{"compound": "Al2W3Ta3C4", "space_group": "#164", "method": "PET-OMat-S (machine-learned potential)", "formation energy per atom [eV/atom]": -0.27}
{"compound": "WSn2", "space_group": "P6222", "method": "PET-MAD-S 1.6 (machine-learned potential)", "formation energy per atom [eV/atom]": 0.56}
{"compound": "GeSi5N8", "space_group": "#82", "method": "PET-OMat-S (machine-learned potential)", "formation energy per atom [eV/atom]": -0.89}
{"compound": "Al2CoRu", "space_group": "#123", "method": "r2SCAN", "formation energy per atom [eV/atom]": -0.64}